A neutral Te-on-Sb antisite (next to 4 Se and 2 Te) in Sb4Se3Te3 [P-1] (30-atom cell, from the pure elements) was studied in DFT-PBE (remark: doubtful: it includes the strain energy of another functional's geometry), where its formation energy equals 0.99 eV.
A neutral Ga antisite on the Al site (next to 1 As and 3 P) in trigonal GaAl2PAs2 [P3m1, No. 156] (24-atom simulation cell, with respect to the elemental phases) was studied in PW91 (remark: doubtful: it includes the strain energy of another functional's geometry), where its formation energy equals 0.49 eV.
Within DFT-PBE, a neutral Ni vacancy in CoNiSi [F-43m] (24-atom cell, from the pure elements) is found to have a formation energy of -1.09 eV.
A neutral interstitial B atom in rhombohedral MgPt2In3 [R3m, No. 160] (24-atom simulation cell, with respect to the elemental phases) was studied in PET-OMAD-S (machine-learned potential), where its formation energy equals 2.08 eV.